Simulation summary

compound, space group, case, functional, remark, vacancy trapping energy of interstitial hydrogen neglecting zero-point energy (positive when trapping is favorable) [eV], "Eb(H–vacancy) for interstitial H (positive = bound, incl. r²SCAN ZPE) [eV]"
nickel disilicide, Fm-3m, "hydrogen trapped by the silicon vacancy, H next to 1 Ni and 1 Si", r2SCAN+rVV10 on rescaled r2SCAN geometries, not checked against measurements, 1.19, 1.14
Nb4N3, I4/mmm, "hydrogen trapped by the niobium vacancy, the lowest of the inequivalent Nb sites, H next to 5 Nb", PBEsol on rescaled r2SCAN geometries, not checked against measurements, -0.05, -0.04
tantalum disilicide, P6222, "hydrogen trapped by the tantalum vacancy, H next to 2 Si and 1 Ta", PBEsol on rescaled r2SCAN geometries, not checked against measurements, 0.53, 0.55